DFT results

Within PET-MAD-S 1.6 (machine-learned potential), the strontium mercury indium germanide SrHgIn2Ge in I4mm (under biaxial strain of -2.4% in the (110) plane) is found to have a volume of 26 Å³ per atom.
NbVB8 in C2/m was studied in r2SCAN, where its volume equals 9 Å³ per atom.
the Sr-Au compound SrAu in R-3m was studied in PBEsol (remark: without LO-TO splitting), where its highest zone-center phonon frequency equals 133 cm⁻¹.
Mg3SSe2 in Immm (+2% equibiaxial strain in (001), other strain components zero) was studied in HSE06, where its computed band gap equals 2.8 eV.
ScRhAgAu in Pmmm was studied in r2SCAN, where its formation energy equals -0.6 eV per atom.
InTaO4 in Cmmm was studied in HSE06, where its computed smallest direct gap equals 4.087 eV.
Within PBEsol, the Mn-Pd-Pt compound MnPd2Pt in P4/mmm is found to have a formation energy of -0.2 eV per atom.
β-TaNO in P21/c (under biaxial strain of +1% in the (001) plane) was studied in r2SCAN, where its lowest optical phonon at the zone centre (negative if imaginary) equals 123.9 cm⁻¹, its mean electronic relative permittivity equals 7.886 and its long-wavelength refractive index (mean over directions) equals 2.808.
Within r2SCAN, the calcium magnesium carbide Ca6Mg2C in Fm-3m is found to have a density of 1.710 g/cm³, a mean distance to the nearest neighbour of 2.761 Å, a lattice constant a of 10.54 Å and a mean distance from the C site to its 6 nearest neighbours of 2.484 Å.
Within PBEsol, BaBeSiO4 in Cm (remark: without LO-TO splitting) is found to have a highest zone-center phonon frequency of 953 cm⁻¹.
Within r2SCAN, Cs2SrI3Cl in Immm (on the lattice of Cs2CaI3Cl) is found to have a lowest optical phonon at the zone centre (negative if imaginary) of -35.11 cm⁻¹, a mean electronic relative permittivity of 2.893 and a long-wavelength refractive index (mean over directions) of 1.701.
B2NP in Pmn21 (at p = 9 GPa) was studied in r2SCAN, where its longest distance from N to its first shell of neighbours equals 1.697 Å and its change in volume equals -3.630 %.
Cd2HgZnTe4 in Pmm2 was studied in B1WC, where its volume equals 32 Å³ per atom.
Zn6MgS6Se in R3m was studied in r2SCAN, where its lowest optical phonon at the zone centre (negative if imaginary) equals 31.33 cm⁻¹.
Within r2SCAN, Sn4GeTe5 in I4 (+3.38% shear strain between [100] and [001]) is found to have a lowest optical phonon at the zone centre (negative if imaginary) of 34.93 cm⁻¹.
the Mg-Hf-Ir-Zn compound MgHfIrZn in F-43m was studied in rVV10, where its volume equals 17 Å³ per atom.
Within r2SCAN, the lithium uranium oxide Li3UO4 in I4/mmm (+3% uniaxial deformation along [100], cell otherwise fixed) is found to have a net magnetic moment of 0.1 μB per atom.
Within PBEsol, the Ta-Ti-Co compound Ta2TiCo9 in P-3m1 is found to have a formation energy of -0.3 eV per atom.
CaMnRhP2 in I-4m2 was studied in r2SCAN+rVV10, where its density of states within about 0.4 eV of the Fermi level equals 0.446 states/eV per atom.
the Nb-In compound Nb5In in P4/mmm (+3.6% equibiaxial strain in (001), other strain components zero) was studied in LDA, where its computed band gap equals 0.0 eV.
AlB2-type scandium diboride (+1.6% equibiaxial strain in (0001), other strain components zero) was studied in TM, where its density of states within about 0.2 eV of the Fermi level equals 0.301 states/eV per atom, its mean Fermi velocity equals 6.109 10⁵ m/s, its energy relative to the unstrained cell equals 8.455 meV/atom and its mean in-plane stress, positive in tension equals 8.661 GPa.
the V-Ir-Ga compound V2Ir3Ga in P4/mmm was studied in HSE06 (remark: doubtful: it includes the strain energy of another functional's geometry), where its formation energy equals -0.6 eV per atom.
Within SevenNet-l3i5 (machine-learned potential), Ga4PAsSb2 in R3m (at p = 6 GPa) is found to have a lowest optical phonon at the zone centre (negative if imaginary) of 36.21 cm⁻¹.
Within SevenNet-l3i5+D3(BJ) (machine-learned potential), YInO2S in P4mm is found to have a shear modulus (Hill average) of 26.13 GPa, a Young's modulus (Hill average) of 70.95 GPa, an elastic constant C11 of 145.9 GPa, an elastic constant C12 of 67.99 GPa, an elastic constant C13 of 46.27 GPa and an elastic constant C33 of 138.9 GPa.